Computed values

La3AuAl3Si2 (space group P-62m), (10-10) surface, 6.2 Å film | hybrid DFT (HSE06) | density of states within about 0.2 eV of the Fermi energy: 0.273 states/eV per atom